the gas-phase dissociative electron attachment e⁻ + nBuSH → nBu + SH⁻ (parent molecule: 1-butanethiol) was studied in PBE0-D3(BJ)//ωB97X-D3(BJ) (remark: not checked against measurements), where its E_th (thermochemical, 0 K) equals 0.89 eV.

the gas-phase reaction e + CH2(SiH3)2 → SiH3CHSiH3 + H⁺ + 2e (parent molecule: 1,3-disilapropane) was studied in ωB97M-V//ωB97X-D3(BJ) (remark: not checked against measurements), where its E_th (thermochemical, 0 K) equals 17.66 eV.

the reaction Mo(C4H6)(CO)(g) + e⁻ → Mo(C4H6)⁻(g) + CO⁺(g) + e⁻ (ligand: butadiene) was studied in CCSD(T)//ωB97X-D3(BJ) (remark: not checked against measurements; some of this molecule's thresholds have a large triples correction; a ground state's spin is unsure), where its E_th (thermochemical, 0 K) equals 15.48 eV.

Within B2GP-PLYP-D3(BJ)//ωB97X-D3(BJ), the gas-phase dissociative ionization e⁻ + WF3Cl2 → WF2Cl2 + F⁺ + 2 e⁻ (remark: not checked against measurements) is found to have an E_th (thermochemical, 0 K) of 22.21 eV.

the gas-phase dissociative electron attachment e⁻ + W(SiMe3)F5 → WF5⁻ + SiMe3 was studied in PBE0-D3(BJ)//ωB97X-D3(BJ) (remark: not checked against measurements), where its E_th (thermochemical, 0 K) equals -0.35 eV.

Within PBE0-D3(BJ)//ωB97X-D3(BJ), the gas-phase ion-pair formation e⁻ + InH3(C2H4) → InH2(C2H4)⁺ + H⁻ + e⁻ (remark: not checked against measurements) is found to have an E_th (thermochemical, 0 K) of 8.41 eV.

Within CCSD(T)//ωB97X-D3(BJ), the gas-phase dissociative ionization e⁻ + GeMeEt → GeEt + CH3⁺ + 2 e⁻ (remark: not checked against measurements) is found to have an E_th (thermochemical, 0 K) of 12.55 eV.

Within B2GP-PLYP-D3(BJ)//ωB97X-D3(BJ), the gas-phase electron-impact dissociative ionization SnHCl2 + e⁻ → SnHCl⁺ (rearranged) + Cl + 2e⁻ (remark: not checked against measurements) is found to have an E_th (thermochemical, 0 K) of 10.85 eV.

the gas-phase dissociative ionization e⁻ + ScCl2(OEt) → ScCl2 + OEt⁺ (rearranged) + 2 e⁻ was studied in r2SCAN-D4//ωB97X-D3(BJ) (remark: not checked against measurements), where its E_th (thermochemical, 0 K) equals 11.41 eV.

the gas-phase dissociative ionization e⁻ + Hf(NMe2)(OMe) → Hf(OMe)⁺ + NMe2 + 2 e⁻ was studied in ωB97M-V//ωB97X-D3(BJ) (remark: not checked against measurements), where its E_th (thermochemical, 0 K) equals 9.92 eV.

Within B2GP-PLYP-D3(BJ)//ωB97X-D3(BJ), the gas-phase dissociative electron attachment e⁻ + ZrF4(thf) → ZrF3(thf)⁻ + F (thf: tetrahydrofuran) (remark: not checked against measurements) is found to have an E_th (thermochemical, 0 K) of 6.39 eV.

the gas-phase dissociative electron attachment e⁻ + AlMe2(OEt) → AlMe2⁻ + OEt was studied in B2GP-PLYP-D3(BJ)//ωB97X-D3(BJ) (remark: not checked against measurements; a structure keeps a stray imaginary mode), where its E_th (thermochemical, 0 K) equals 4.20 eV.

Within PBE0-D3(BJ)//ωB97X-D3(BJ), the electron-induced dipolar dissociation of gaseous RuF(NH2) into F⁻ and Ru(NH2)⁺ (remark: not checked against measurements) is found to have an E_th (thermochemical, 0 K) of 8.97 eV.

the gas-phase dissociative ionization e⁻ + SnCl2(NMe3) → SnCl(NMe3)⁺ + Cl + 2 e⁻ was studied in PBE0-D3(BJ)//ωB97X-D3(BJ) (remark: not checked against measurements), where its E_th (thermochemical, 0 K) equals 10.06 eV.

the gas-phase dissociative electron attachment e⁻ + BMe2(OCH2CF3) → BMe2⁻ + OCH2CF3 was studied in PBE0-D3(BJ)//ωB97X-D3(BJ) (remark: not checked against measurements), where its E_th (thermochemical, 0 K) equals 5.77 eV.

Within ωB97M-V//ωB97X-D3(BJ), the gas-phase electron–BF(OH) collision process yielding the B(OH)⁺ fragment ion, a neutral F atom and 2 free electrons (remark: not checked against measurements) is found to have an E_th (thermochemical, 0 K) of 14.68 eV.

the gas-phase dissociative ionization e⁻ + OPh → Ph + O⁺ + 2 e⁻ (parent molecule: phenoxyl radical) was studied in PBE0-D3(BJ)//ωB97X-D3(BJ) (remark: not checked against measurements), where its E_th (thermochemical, 0 K) equals 19.27 eV.

the gas-phase dissociative ionization e⁻ + In(CH2SiMe3)Cl2 → InCl2 + CH2SiMe3⁺ (rearranged) + 2 e⁻ was studied in B2GP-PLYP-D3(BJ)//ωB97X-D3(BJ) (remark: not checked against measurements), where its E_th (thermochemical, 0 K) equals 9.24 eV.

dissociative ionization of gaseous InCl(OH2) by electron impact to give InCl + H2O⁺ + 2 e⁻ was studied in PBE0-D3(BJ)//ωB97X-D3(BJ) (remark: not checked against measurements), where its E_th (thermochemical, 0 K) equals 12.77 eV.

Within PBE0-D3(BJ)//ωB97X-D3(BJ), the gas-phase ion-pair formation e⁻ + FeI2(CO)3 → FeI2(CO)2⁻ + CO⁺ + e⁻ (remark: not checked against measurements; a ground state's spin is unsure) is found to have an E_th (thermochemical, 0 K) of 11.45 eV.

Within CCSD(T)//ωB97X-D3(BJ), the gas-phase dissociative ionization e⁻ + AlH2Me → AlH2 + CH3⁺ + 2 e⁻ (remark: not checked against measurements) is found to have an E_th (thermochemical, 0 K) of 13.30 eV.

the gas-phase dissociative electron attachment e⁻ + SiMe2(NMe2)2 → SiMe2(NMe2) + NMe2⁻ was studied in PBE0-D3(BJ)//ωB97X-D3(BJ) (remark: not checked against measurements), where its E_th (thermochemical, 0 K) equals 3.48 eV.

Within CCSD(T)//ωB97X-D3(BJ), the gas-phase dissociative ionization e⁻ + MoFCl4 → MoFCl3⁺ + Cl + 2 e⁻ (remark: not checked against measurements; some of this molecule's thresholds have a large triples correction) is found to have an E_th (thermochemical, 0 K) of 11.03 eV.

Within PBE0-D3(BJ)//ωB97X-D3(BJ), the gas-phase dissociative electron attachment e⁻ + SnH3(NCO) → SnH2(NCO)⁻ + H (remark: not checked against measurements) is found to have an E_th (thermochemical, 0 K) of 0.42 eV.